amorphous HfO2 with 6.7 OH/nm², reaction C11H19O2* + H2O → Hthd + OH* at a full inhibitor layer of 2,2,6,6-tetramethyl-3,5-heptanedione (enol) (bound by Hthd + OH* → C11H19O2* + H2O; 1.7 per nm²), 1.19 nm² supercell, gas pressure 10 Pa | transition-state theory on rev-vdW-DF2//r2SCAN+rVV10 (remark: r2SCAN+rVV10 missed its lab check on layers' densities and losses; crowded by its periodic images; one patch of a glass that a learned potential made) | log10(net TOF / s⁻¹) at 150 °C, without competing reactions: -10.0 | log10(net TOF / s⁻¹) at 250 °C, without competing reactions: -7.9 | log10(net TOF / s⁻¹) at 350 °C, without competing reactions: -6.5 | log10(net TOF / s⁻¹) at 450 °C, without competing reactions: -5.5